First-principles data

- non-crystalline SiO2 carrying 4.1 OH per nm² of surface, N atom (in C3H10N, which has no bond to the surface; bonded to H and 3 C; donating an H bond to O) of reacted NMe3 (turned into C3H10N (with H from the slab, with no bond to the surface)), adsorbate coverage of 0.69 per nm²: r2SCAN ΔSCF on r2SCAN+rVV10 geometries (remark: its lab check passed, but had no case like this; one small patch, and a learned potential made the glass; the surface is metastable, as it has a lower form; other products may be lower) N 1s binding energy (referenced to the vacuum level of the adsorbate-free surface, calibrated to one measured line) 407.42 eV
- reaction Mo((CH3)3CN)2(N(CH3)2)2(g) + 2 SiH4(g) → MoSi2(s) + 2 CH3C(CH2)CH3(g) + 2 CH3NCH2(g) + 3 H2(g) + 2 NH3(g): rev-vdW-DF2 (remark: this method missed its lab check, putting depositions too far uphill) electronic reaction energy ΔEr 0.47 eV, reaction Gibbs energy at 200 °C with all gaseous species at partial pressures of 1 bar -3.82 eV, reaction Gibbs energy at 300 °C with all gaseous species at partial pressures of 1 bar -4.65 eV, reaction Gibbs energy at 400 °C with all gaseous species at partial pressures of 1 bar -5.50 eV
- silicon (Si), substitutional tin dopant complexed with an interstitial nitrogen atom, charge 0, spin 1/2, about Cs symmetry, nucleus: N with 3 Si at 1.73 to 1.76 Å, part of the defect, 1.73 Å from the atom with the most spin: PBEsol on HSE06 geometries (remark: sensitive to the k-mesh) ¹⁴N Fermi contact hyperfine constant 0.16 MHz, ¹⁴N dipolar HFCC A_dip (A∥ = A_iso + 2A_dip) 0.27 MHz, quadrupolar coupling constant CQ for nitrogen-14 -2.14 MHz, integrated spin magnetization in the atom's Voronoi volume 0.006 electrons
- RuO4* → RuO3* + O* on Ru(0001) precovered with 7.9 CO/nm², surface cell area 1.02 nm²: optB88-vdW//rev-vdW-DF2 (remark: this method puts whole depositions too far uphill; a bond is so stretched that an adsorbate may be little more than its pieces; an adsorbed state may be short-lived; it may split as it lands; a ligand has nearly left the adsorbed molecule) reaction energy relative to isolated adsorbed species, without coadsorbate interactions -1.01 eV
- one additional O atom incorporated in an amorphous Ti42Si8N50 matrix, in one cell, at the most stable site, with nearby atoms Si 1.66, Ti 1.91, Ti 2.32 Å away, without zero-point energy: r²SCAN (remark: not checked against measurements; a learned potential made the glass) dissolution energy per atom from gaseous triplet O2 at the most stable site -4.62 eV
- rutile TiO2 supercell (8 formula units) containing 1 oxygen vacancy and 2 Y substituting for Ti, most stable of the arrangements considered, (001) epilayer, 0% equibiaxial strain, symmetry Imm2, ideal rutile lattice directions (a ≤ b), one domain at 0 K, strain held constant: PBEsol (remark: the same calculation in r2SCAN+rVV10 missed its lab check; undoped rutile TiO2 comes out much too soft) mean static dielectric constant ε0 35.3, static out-of-plane permittivity 45.3, static dielectric constant ε0 in the a direction 30.3, static dielectric constant along b 30.3, static dielectric tensor component εcc 45.3
- Pt13In9 (C2/m), r2SCAN structure, axes b < c < a: PBEsol + Boltzmann transport with a constant relaxation time (remark: the same calculation in r2SCAN missed its lab check on Hall coefficients for a constant mean free path; the mean Hall coefficient's sign depends on the scattering that is assumed) directional mean of the ordinary Hall coefficient for ωcτ ≪ 1 at 295 K (RH < 0 for electrons) 0.691 ×10⁻¹⁰ m³/C
- initially bare AlN(10-10), after adsorbing 1.1 HF per nm², reaction HF(g) → HF(surface, split or whole), 0.93 nm² cell: r2SCAN+rVV10 (remark: not checked against measurements) mean ΔE_rxn from zero up to this coverage -3.68 eV
- gas-phase dissociation HfI(NMe2)3⁻ → HfI(NMe2)2 + NMe2⁻: ωB97M-V//ωB97X-D3(BJ) (remark: not checked against measurements; the ion is at best metastable; a dipole-bound anion wouldn't show in this basis) dissociation energy at 0 K 3.61 eV
- B adatom on Ag(111): r2SCAN+rVV10 (remark: this method missed its lab check on barriers) lowest-barrier direction's hop activation energy 0.051 eV
- tetragonal (P42/nmc) phase of ZrO2 doped with La on 6.25% of cation sites, with 1.56% of the O sites vacant for charge compensation, epitaxial constraint: polar phase (111), biaxial strain +2%, orientation of lowest energy for this phase, 1 SQS, Zr30La2O63: r²SCAN (remark: the same calculation in r2SCAN+rVV10 missed its lab check; the tetragonal cell is distorted, and is tetragonal only on average) mean strain-clamped static permittivity, electronic plus ionic 39.9, static relative permittivity perpendicular to the film plane, strain held fixed, 4-fold axis inclined about 55° to the normal 29.4, smallest principal value of εr^S (static) 20.8, intermediate principal clamped static permittivity ε^S 34.8, greatest principal value of the static relative permittivity tensor at zero strain change 64.1
- Al_In with added H near the a-HfO2/a-In2O3 interface, a-In2O3 side of interface 1, d = 3.0 Å: HISS (remark: one site in one model; not checked against measurements) E_bind of H (isolated-atom reference, positive = stable against loss of the atom), same charge +2 with and without the atom 3.53 eV, E_bind of H (isolated-atom reference, positive = stable against loss of the atom), same charge +1 with and without the atom 5.06 eV, binding energy with respect to atomic H (positive = exothermic binding) at EF = EV of amorphous In2O3 6.22 eV, Eb(H) at EF = midgap of a-In2O3 (vs. free H atom, Eb > 0 means bound) 4.74 eV, dissociation energy for release of a free H atom, EF = E_CBM of a-In2O3 3.47 eV